Computed values

According to r2SCAN meta-GGA, a dangling bond of Si3≡C• type near the SiO$_2$ interface with both polar faces of 4H-SiC (model 3) (0.8 Å into the 4H-SiC from interface 2, the C face, (000-1), of 4H-SiC against SiO2, total charge +1, reaction: C-H → bare C + H in a nearby bond) (remark: one path at one site in one model; the bonds that change differ from those named; the same calculation in HSE06 missed its lab check) has a reverse barrier of 0.79 eV.
According to HSE06-D3(BJ)//r²SCAN+rVV10 with a ωB97M-V cluster correction, the etch step (*Si)GeF3 + *Si-F → *Si + *Si + GeF4(g) (GeF4 leaving, with a neighbour's F; once the site has reacted with 2 F2) on Si0.5Ge0.5(100)-(2×1), with one F on each dimer atom (at a site where one Ge atom starts bonded to F at 1.70, F at 1.74, F at 1.75, Si at 2.38 Å, 1.22 nm² cell) (remark: r2SCAN+rVV10 missed its lab check on barriers; a higher saddle may lie on the way; a lower path may exist; one random arrangement of the alloy; other bonds change too; the saddle covers only a later part of the step; the saddle covers only part of the step) has a reverse barrier (from an intermediate) of 0.87 eV.
At the RPBE level, V_O near the Si$_4$O$_5$N$_2$/Si(001) interface (0.3 Å into the amorphous Si4O5N2 from interface 1, total charge 0, reaction: Si-Si + HF → Si-F + H-Si) (remark: one path at one site in one model; not checked against measurements) shows a reverse barrier of 2.31 eV.
At the ωB97M-V//r²SCAN+rVV10 with a CCSD(T) cluster correction level, the etch step (*NH)2(*O)SiF + HF(g) + HF(g) → (*NH)(*O)SiF2···*NH2 + HF(g) (HF adding across the Si-N back bond, with a second HF as the proton's relay; NH in place of two of the site's O neighbours) on hydroxylated α-cristobalite SiO$_2$(101) surface with a single-silanol density of 4.9 OH/nm² (surface area of 1.63 nm² per cell) (remark: r2SCAN+rVV10 missed its lab check on barriers; a higher saddle may lie on the way; the saddle covers only a later part of the step; the saddle covers only part of the step) shows a reverse barrier (from the adsorbed products) of 0.48 eV.
According to RPBE//r²SCAN+rVV10, the etch step (*Ge)2(*GeH)SiF + HF(g) + H2O(g) → (*Ge)2SiF2 + *GeH2 + H2O(g) (HF breaking the Si-Ge dimer bond, with H2O as the proton's relay; Ge in place of three of the site's Si neighbours) on Si(100)-(2×1) surface with every surface dimer terminated by one H per atom (surface area of 1.18 nm² per cell) (remark: r2SCAN+rVV10 missed its lab check on barriers; a higher saddle may lie on the way; a lower path may exist; the saddle covers only a later part of the step; the saddle covers only part of the step) has a reverse barrier (from the adsorbed products) of 1.74 eV.
At the r²SCAN+rVV10 level, an unsaturated Ga bond with As_2O back-bonds near the interface of Al$_2$O$_3$ on cation-terminated In$_{0.5}$Ga$_{0.5}$As(001) (0.5 Å into the In0.5Ga0.5As from interface 2, the lower cation-terminated (001) face of In0.5Ga0.5As against Al2O3, total charge 0, reaction: among the atoms of Ga• + HF, a step that breaks In-As, In-F, Al-O and O-H and forms Ga-F, In-H and Al-F) (remark: one path at one site in one model; a more direct path may be much lower; the products have a lower arrangement; not checked against measurements) shows a reverse barrier of 0.28 eV.
At the RPBE//r²SCAN+rVV10 level, the reaction SiH3(g) + Cl* → SiH3Cl(g) (abstraction by a radical) at a surface Ge atom on Cl/Ge(111) (A = 1.25 nm² per surface cell) (remark: r2SCAN+rVV10 missed its lab check on barriers; its electronic state is in doubt) shows a reverse barrier (from the adsorbed products) of 1.41 eV and an overall barrier (largest rise from any state to a later one, desorption included) of 0.15 eV.
According to r2SCAN meta-GGA, a Si dangling bond backed by two Si and one O near the SiO$_2$/Si$_{0.75}$Ge$_{0.25}$(001) interface, with the Si$_{0.75}$Ge$_{0.25}$ strained to Si (0.7 Å into the Si0.75Ge0.25 from interface 2, total charge 0, reaction: Si-H → H in one of that atom's back bonds) (remark: one path at one site in one model; the end is hardly a minimum; the same calculation in HSE06 missed its lab check) has a reverse barrier of 0.01 eV and a reaction energy (final less initial state) of 1.84 eV.
According to RPBE, a Si-centred dangling bond with O₂Si back-bonds near the interface of SiO$_2$ grown on Si(110) (1.4 Å into the amorphous SiO2 from interface 1, total charge 0, reaction: Si-H + H2O → Si-OH + H2) (remark: one path at one site in one model; the products have a lower arrangement; not checked against measurements) has a reverse barrier of 1.48 eV and a reaction energy (final less initial state) of 0.19 eV.
According to HISS, an O vacancy near the interface of amorphous HfO$_2$ on one-layer WS$_2$ (1.1 Å into the amorphous HfO2 from interface 1, total charge +2, reaction: H in the O vacancy + H on a nearby anion → the vacancy + H2) (remark: one path at one site in one model; may include a change elsewhere in the stack; not checked against measurements) has a reverse barrier of 1.27 eV.
According to rev-vdW-DF2//r²SCAN+rVV10, the etch step (*N)2SiF2 + H2(g) → (*N)SiHF2 + *NH (H2 breaking the Si-N back bond; once the site has reacted with 1 HF; the site also has a dative bond to *NH2) on Si$_3$N$_4$(0001) (β phase) covered by NH$_2$ at 6.0 per nm² and NH at 6.0 per nm² (surface area of 1.50 nm² per cell) (remark: r2SCAN+rVV10 missed its lab check on barriers; other bonds change too) has a reverse barrier of 1.58 eV.
According to HISS, a regular Si-O bond near the interface of HfO2/SiO2 on Si0.75Ge0.25(001) strained to Si (0.5 Å into the amorphous SiO2 from interface 1, the upper (001) face of Si0.75Ge0.25 against SiO2, total charge 0, reaction: Si-O + H2 → Si-H + H-O) (remark: one path at one site in one model; may include a change elsewhere in the stack; not checked against measurements) has a reverse barrier of 1.22 eV.